{"compound": "the gas-phase silylation RuF5 + Si2Cl6 → Ru(SiCl3)F4 + SiCl3F", "method": "r²SCAN-D4 on a saddle from the learned potential OrbMol-v2", "remark": "not checked against measurements; DFT didn't confirm this saddle", "transition-state electronic energy relative to the separated reactants (quartet path, step 1 of 2) [kJ/mol]": -34.0, "transition-state electronic energy relative to the separated reactants (quartet path, step 2 of 2) [kJ/mol]": -67.6}
{"compound": "the gas-phase insertion B(CH3)3 + SiF2 → CH3B(CH3)SiF2CH3", "method": "ωB97M-V on a saddle from the learned potential OrbMol-v2", "remark": "not checked against measurements; DFT didn't confirm this saddle", "electronic energy of the singlet transition state relative to the separated reactants [kJ mol⁻¹]": -4.6}
{"compound": "metathesis reaction Ti(CH3)Cl3 + AlI3 → TiCl3I + Al(CH3)I2 in the gas phase", "method": "r²SCAN-D4 on a saddle from the learned potential OrbMol-v2", "remark": "not checked against measurements; DFT didn't confirm this saddle", "electronic energy of the singlet transition state relative to the separated reactants [kJ mol⁻¹]": 13.4}
{"compound": "the gas-phase ligand exchange RhF6 + Al(C2H5)3 → Rh(C2H5)F5 + Al(C2H5)2F", "method": "PW6B95-D3(BJ) on a saddle from the learned potential OrbMol-v2", "remark": "not checked against measurements; DFT didn't confirm this saddle", "transition-state electronic energy relative to the separated reactants (quartet path) [kJ/mol]": -278.0}